Calculated properties

According to r²SCAN+rVV10, Li3TaS4 (P-43m, No. 215) has a computed band gap Eg of 3.50 eV.